When tetragonal RuRhPd (P4/nmm, #129) is calculated with r2SCAN (remark: metallic, and in good metals electrons carry most of the heat), the K/G is 2.00, the longitudinal sound velocity is 5.89 km/s, the transverse sound velocity is 3.23 km/s, the mean acoustic wave velocity is 3.60 km/s, the ΘD is 444 K and the κ_min is 1.2 W m⁻¹ K⁻¹.